First-principles data

[transition-state theory on RPBE//r2SCAN+rVV10] clean Si(001)-(2×1) surface, reaction GeH3CH3(g) → GeH2CH3* + H* (dissociative adsorption) at neighbouring atoms of two dimers in one row (bare Si and bare Si), periodic surface cell, 2.36 nm² (remark: r2SCAN+rVV10 missed its lab check on barriers): log10(rate/s⁻¹) per free site from the gas at 1 Torr, 400 °C = -0.9, log10(rate/s⁻¹) per free site from the gas at 1 Torr, 600 °C = -0.2, log10(rate/s⁻¹) per free site from the gas at 1 Torr, 800 °C = 0.3, log10(rate/s⁻¹) per free site from the gas at 1 Torr, 1000 °C = 0.7
[transition-state theory on rev-vdW-DF2//r2SCAN+rVV10] amorphous SiO2 surface bearing 4.1 OH groups per nm², reaction O-H* + BCl3 → O-BCl2* + HCl (first ligand exchange), periodic surface cell, 1.45 nm² (remark: r2SCAN+rVV10 missed its lab check on barriers; one patch of a glass that a learned potential made): log10(rate/s⁻¹) per free site from the gas at 1 Torr, 300 °C = 4.5, log10(rate/s⁻¹) per free site from the gas at 1 Torr, 400 °C = 4.0, lg(k/s⁻¹), adsorbed state → TS, at 100 °C = 9.2, lg(k/s⁻¹), adsorbed state → TS, at 200 °C = 10.0, lg(k/s⁻¹), adsorbed state → TS, at 300 °C = 10.5, lg(k/s⁻¹), adsorbed state → TS, at 400 °C = 10.9
[transition-state theory on r2SCAN+rVV10] 2×1-reconstructed silicon (001) surface passivated with hydrogen, reaction SnCl2(g) + H* → SnHCl2* (insertion in a surface bond) at a surface Ge atom next to Ge, slab area 2.36 nm² per cell (remark: not checked against measurements): log10(r/s⁻¹) per free site from the gas at 1 Torr and 400 °C = -4.4, log10(r/s⁻¹) per free site from the gas at 1 Torr and 600 °C = -3.0, log10(r/s⁻¹) per free site from the gas at 1 Torr and 800 °C = -2.0, log10(r/s⁻¹) per free site from the gas at 1 Torr and 1000 °C = -1.4, log10(k_f/s⁻¹) at 400 °C starting from the adsorbed pre-reaction complex = 2.7, log10(k_f/s⁻¹) at 600 °C starting from the adsorbed pre-reaction complex = 5.1
[transition-state theory on HSE06-D3(BJ)//r2SCAN+rVV10 with a ωB97M-V cluster correction] H/Ge(111) at a coverage of one H on every top-layer Ge atom, etch step (*Ge)3GeH + H2O(g) → (*Ge)2GeH(OH) + *GeH (H2O breaking the Ge-Ge back bond), supercell cross-section 1.25 nm² (remark: r2SCAN+rVV10 missed its lab check on barriers): log10(r/s⁻¹) for barrier crossing per vacant site from the gas at 1 Torr and 25 °C = -31.0, log10(r/s⁻¹) for barrier crossing per vacant site from the gas at 1 Torr and 250 °C = -16.6, log10(r/s⁻¹) for barrier crossing per vacant site from the gas at 1 Torr and 600 °C = -8.8, log₁₀[k(25 °C)/s⁻¹] for reaction from the adsorbed complex = -24.7
[transition-state theory on RPBE//r2SCAN+rVV10] chlorinated monoclinic HfO2(-111) surface at a Cl coverage of 9.2 nm⁻², ligand transfer Cl* + Hacac → acac* + HCl, which hands acac to a top Hf atom (originally bonded to 4 O and 3 Cl), 1.31 nm^2 surface supercell (remark: r2SCAN+rVV10 missed its lab check on barriers; a higher saddle may lie on the way; a lower path may exist; includes the strain of a crowded layer): log10(rate/s⁻¹) per free site, from the gas at 1 Torr and 150 °C = -22.3, log10(rate/s⁻¹) per free site, from the gas at 1 Torr and 250 °C = -18.0, log10(rate/s⁻¹) per free site, from the gas at 1 Torr and 350 °C = -15.1
[transition-state theory on rev-vdW-DF2//r2SCAN+rVV10] β-Si3N4(0001) with 6.0 NH2 and 6.0 NH per nm², reaction N-MoCl4* + N2H4 → N-MoCl3(NHNH2)* + HCl (co-reactant's ligand exchange; following N-H* + MoCl5 → N-MoCl4* + HCl; the grafted Mo is bonded to one N of the surface; one surface proton has also moved), 1.50 nm² cell (remark: r2SCAN+rVV10 missed its lab check on barriers; a lower path may exist; the products lie above the transition state; the saddle may be that of another motion): log10(rate/s⁻¹) per free site from the gas at 1 Torr, 100 °C = 0.1, log10(rate/s⁻¹) per free site from the gas at 1 Torr, 200 °C = 0.5, log10(rate/s⁻¹) per free site from the gas at 1 Torr, 300 °C = 0.8, log10(rate/s⁻¹) per free site from the gas at 1 Torr, 400 °C = 1.0, lg(k/s⁻¹), adsorbed state → TS, at 100 °C = 0.3, lg(k/s⁻¹), adsorbed state → TS, at 200 °C = 3.1
[transition-state theory on r2SCAN+rVV10] β-Ga2O3(010) slab with a fluorinated surface holding 11.6 F per nm², ligand transfer F* + TiCl4 → Cl* + TiFCl3, which hands Cl to a top Ga atom (originally bonded to 3 F and 2 O; already with 1 Cl in place of as many F), 1.37 nm^2 surface supercell (remark: this method missed its lab check on barriers; a higher saddle may lie on the way; a lower path may exist; the surface is metastable, as it has a lower form): log10(rate/s⁻¹) per free site, from the gas at 1 Torr and 350 °C = 4.0, log10 of the rate coefficient in s⁻¹ for crossing the activation barrier from the adsorbed state, 150 °C = 4.3, log10 of the rate coefficient in s⁻¹ for crossing the activation barrier from the adsorbed state, 250 °C = 5.7, log10 of the rate coefficient in s⁻¹ for crossing the activation barrier from the adsorbed state, 350 °C = 6.7
[transition-state theory on HSE06-D3(BJ)//r2SCAN+rVV10] clean GaAs(001)-β2(2×4), reaction In(CH3)3(g) → In(CH3)2* + CH3* (dissociative adsorption) at the two atoms of one dimer (bare As and bare As), the dimer is a top one, 2.55 nm² cell (remark: r2SCAN+rVV10 missed its lab check on barriers): log10(rate/s⁻¹) per free site from the gas at 1 Torr, 400 °C = -2.9, log10(rate/s⁻¹) per free site from the gas at 1 Torr, 550 °C = -2.2, log10(rate/s⁻¹) per free site from the gas at 1 Torr, 700 °C = -1.6, lg(k/s⁻¹), adsorbed state → TS, at 400 °C = 3.4, lg(k/s⁻¹), adsorbed state → TS, at 550 °C = 5.1, lg(k/s⁻¹), adsorbed state → TS, at 700 °C = 6.3
[transition-state theory on ωB97M-V//r2SCAN+rVV10] bare a-Al2O3, ligand transfer O* + SO2Cl2 → O-SO2Cl* + Cl*, which hands Cl to a top Al atom (originally bonded to 3 O), 1.11 nm^2 surface supercell (remark: not checked against measurements; a higher saddle may lie on the way; one patch of a glass that a learned potential made): log10(rate/s⁻¹) per free site, from the gas at 1 Torr and 150 °C = 1.5, log10(rate/s⁻¹) per free site, from the gas at 1 Torr and 250 °C = 1.3, log10(rate/s⁻¹) per free site, from the gas at 1 Torr and 350 °C = 1.3, log10 of the rate coefficient in s⁻¹ for crossing the activation barrier from the adsorbed state, 150 °C = 4.2, log10 of the rate coefficient in s⁻¹ for crossing the activation barrier from the adsorbed state, 250 °C = 6.1, log10 of the rate coefficient in s⁻¹ for crossing the activation barrier from the adsorbed state, 350 °C = 7.3
[transition-state theory on ωB97M-V//r2SCAN+rVV10] hydroxylated wurtzite ZnO(0001), with 5.6 bridging OH per nm², reaction O-GaMe2* + H2O → O-GaMe(OH)* + CH4 (co-reactant's ligand exchange; following O-H* + GaMe3 → O-GaMe2* + CH4; the grafted Ga is bonded to one O and one OH of the surface), 1.08 nm² cell (remark: r2SCAN+rVV10 missed its lab check on barriers; the barrier may be largely the molecule's release from another site; the polar slab has an unscreened field): log10(rate/s⁻¹) per free site from the gas at 1 Torr, 200 °C = 0.5, log10(rate/s⁻¹) per free site from the gas at 1 Torr, 300 °C = 0.6, log10(rate/s⁻¹) per free site from the gas at 1 Torr, 400 °C = 0.7, lg(k/s⁻¹), adsorbed state → TS, at 100 °C = -2.7, lg(k/s⁻¹), adsorbed state → TS, at 200 °C = 0.6, lg(k/s⁻¹), adsorbed state → TS, at 300 °C = 2.8
[transition-state theory on HSE06-D3(BJ)//r2SCAN+rVV10] clean Si(001)-2×1 with a single Sn atom at the nearest non-bonded equivalent surface site, reaction SiH4(g) → SiH3* + H* (dissociative adsorption) at the two atoms of one dimer (bare Si and bare Si), periodic surface cell, 2.36 nm² (remark: r2SCAN+rVV10 missed its lab check on barriers): log10(rate/s⁻¹) per free site from the gas at 1 Torr, 400 °C = 3.9, log10(rate/s⁻¹) per free site from the gas at 1 Torr, 600 °C = 3.7, log10(rate/s⁻¹) per free site from the gas at 1 Torr, 800 °C = 3.6, log10(rate/s⁻¹) per free site from the gas at 1 Torr, 1000 °C = 3.6, lg(k/s⁻¹), adsorbed state → TS, at 400 °C = 10.0, lg(k/s⁻¹), adsorbed state → TS, at 600 °C = 10.4
[transition-state theory on rev-vdW-DF2//r2SCAN+rVV10] H-precovered GaN(0001), reaction site excepted, reaction Al(CH3)3(g) + NH2* → NH(Al(CH3)2)* + CH4(g) (exchange with a surface group; the two bonds swap partners) at a surface Ga atom, H coverage of 3/4 monolayer, adjacent Ga-H group, surface supercell of 1.05 nm² (remark: not checked against measurements; other bonds change too; the surface rearranged as it relaxed): log10(rate/s⁻¹) per free site from the gas at 1 Torr, 700 °C = 0.8, log10(rate/s⁻¹) per free site from the gas at 1 Torr, 900 °C = 0.6, log10(rate/s⁻¹) per free site from the gas at 1 Torr, 1100 °C = 0.5
[transition-state theory on HSE06-D3(BJ)//r2SCAN+rVV10] α-AlF3(01-12) with one added AlF3 unit, ligand transfer F* + SiCl2(CH3)2 → Cl* + SiFCl(CH3)2, which hands Cl to the added Al atom (originally bonded to 5 F), 1.92 nm² cell (remark: r2SCAN+rVV10 missed its lab check on barriers; the barrier may be largely the molecule's release from another site): log10(rate/s⁻¹) per free site, from the gas at 1 Torr and 150 °C = -9.2, log10(rate/s⁻¹) per free site, from the gas at 1 Torr and 250 °C = -7.4, log10(rate/s⁻¹) per free site, from the gas at 1 Torr and 350 °C = -6.1, log10 of the rate coefficient in s⁻¹ for crossing the activation barrier from the adsorbed state, 150 °C = -6.8, log10 of the rate coefficient in s⁻¹ for crossing the activation barrier from the adsorbed state, 250 °C = -3.1, log10 of the rate coefficient in s⁻¹ for crossing the activation barrier from the adsorbed state, 350 °C = -0.5
[transition-state theory on ωB97M-V//r2SCAN+rVV10] bare anatase TiO2(101), etch step CHF3(g) → CHF2 (on 1 O and 1 Ti) + F (on 1 Ti) (CHF3 breaking its C-F bond), 1.16 nm^2 surface supercell (remark: not checked against measurements): log10(rate/s⁻¹) per free site, from the gas at 1 Torr and 25 °C = -19.7, log10(rate/s⁻¹) per free site, from the gas at 1 Torr and 250 °C = -10.6, log10(rate/s⁻¹) per free site, from the gas at 1 Torr and 600 °C = -5.5, log10 of the rate coefficient in s⁻¹ for crossing the activation barrier from the adsorbed state, 25 °C = -16.8, log10 of the rate coefficient in s⁻¹ for crossing the activation barrier from the adsorbed state, 250 °C = -4.4, log10 of the rate coefficient in s⁻¹ for crossing the activation barrier from the adsorbed state, 600 °C = 2.2
[transition-state theory on RPBE//r2SCAN+rVV10] AlAs(110) surface without adsorbates, reaction PH3(g) → PH2* + H* (dissociative adsorption; PH2 goes to the Al atom and H to the As atom) at two bonded surface atoms (bare Al and bare As), periodic surface cell, 1.36 nm² (remark: r2SCAN+rVV10 missed its lab check on barriers): log10(rate/s⁻¹) per free site from the gas at 1 Torr, 400 °C = -4.2, log10(rate/s⁻¹) per free site from the gas at 1 Torr, 550 °C = -3.0, log10(rate/s⁻¹) per free site from the gas at 1 Torr, 700 °C = -2.0, lg(k/s⁻¹), adsorbed state → TS, at 400 °C = 3.3, lg(k/s⁻¹), adsorbed state → TS, at 550 °C = 5.0, lg(k/s⁻¹), adsorbed state → TS, at 700 °C = 6.1
[transition-state theory on HSE06-D3(BJ)//r2SCAN+rVV10] 4H-SiC (0001) surface with the remaining sites H-covered, reaction SiH2Cl2(g) → SiH2Cl* + Cl* (dissociative adsorption) at two neighbouring top atoms (bare Si and bare Si), periodic surface cell, 0.98 nm² (remark: r2SCAN+rVV10 missed its lab check on barriers; a spin crossing wasn't calculated; its electronic state is in doubt): log10(rate/s⁻¹) per free site from the gas at 1 Torr, 1100 °C = 3.2, log10(rate/s⁻¹) per free site from the gas at 1 Torr, 1350 °C = 3.1, log10(rate/s⁻¹) per free site from the gas at 1 Torr, 1600 °C = 3.1, lg(k/s⁻¹), adsorbed state → TS, at 1100 °C = 11.8, lg(k/s⁻¹), adsorbed state → TS, at 1350 °C = 11.8
[transition-state theory on r2SCAN+rVV10] clean (110)-oriented GaP surface, reaction AsH3(g) → AsH2* + H* (dissociative adsorption; AsH2 goes to the Ga atom and H to the P atom) at two bonded surface atoms (bare Ga and bare P), slab area 1.25 nm² per cell (remark: this method missed its lab check on barriers): log10(r/s⁻¹) per free site from the gas at 1 Torr and 400 °C = -0.1, log10(r/s⁻¹) per free site from the gas at 1 Torr and 550 °C = 0.5, log10(r/s⁻¹) per free site from the gas at 1 Torr and 700 °C = 0.9, log10(k_f/s⁻¹) at 400 °C starting from the adsorbed pre-reaction complex = 5.3, log10(k_f/s⁻¹) at 550 °C starting from the adsorbed pre-reaction complex = 6.7, log10(k_f/s⁻¹) at 700 °C starting from the adsorbed pre-reaction complex = 7.6